DFT results

Calculations on ordered K₂.₅Li₀.₅Sb in R3̄m with r2SCAN+D3(BJ)-ATM+SOC (remark: doubtful: it includes the strain energy of another functional's geometry) yield an energy of formation of -0.58 eV per atom. With rev-vdW-DF2, we obtain for a 2D form of MgSn₇O₈ in Amm2 (2 layers thick) a cleavage energy of 0.39 J/m². Calculations on a neutral B monovacancy in LaZrNi₈B₂ in P6/mmm (periodic cell with 36 atoms) with r2SCAN+rVV10 yield a density of states within about 0.4 eV of the Fermi level of 0.593 states/eV per atom. Calculations on Li6NCl3 in P-3m1 with GGA-PBEsol yield an energy of formation of -1.31 eV per atom. With r2SCAN+rVV10, we obtain for a Br substitutional on Te (site 3 of 4) in ordered Mg₀.₃₇₅Zn₀.₆₂₅Se₀.₅Te₀.₅ in Pm (substitution level 1/8) (remark: doubtful: it includes the strain energy of another functional's geometry) a substitution energy of 0.77 eV. With PBEsol+SOC, we obtain for the (010) surface of AgCoF4 in Cmmm (3.6 Å film) (remark: not the ground state) a largest spin moment on one atom of 3.010 μB and a largest orbital moment on one atom, in size of 0.118 μB. Calculations on neutral antisite Pb on the Mg sublattice in Cs₂MgPb in Cmcm (32-atom cell, μ_i = μ_i(pure element)) with r²SCAN yield a defect formation energy of 0.12 eV. Calculations on an Y substitutional on Mg in B8 MgTe (substitution level 1/18) with r²SCAN (remark: doubtful) yield a net spin moment of the cell of 0.499 μB and a largest spin moment on one atom of 0.174 μB. With HSE03, we obtain for a (1 0 0)-oriented surface of Hf₂Ni₂Sn in P4₂/mnm (14.0 Å thick film) a calculated band gap of 0.00 eV. With mBEEF, we obtain for a Se substitutional on Cl in CdSnSCl₂ in Cmcm (substitution level 1/12) a calculated widest gap near the Fermi level of 2.501 eV and a calculated gap between filled and empty levels of 0.000 eV. As measured, undoped CdSnSCl2 (orthorhombic) has a band gap of 2.87 eV. With HSE06, we obtain for a neutral La monovacancy in LaRhSi₂ in P2₁/m (periodic cell with 32 atoms) a density of states within about 0.4 eV of the Fermi level of 0.331 states/eV per atom. Calculations on a neutral Sb interstitial in In5Al3Sb8 in Cm (48-atom cell, from the pure elements) with AM05 (remark: doubtful: it includes the strain energy of another functional's geometry) yield a defect formation energy of 2.11 eV.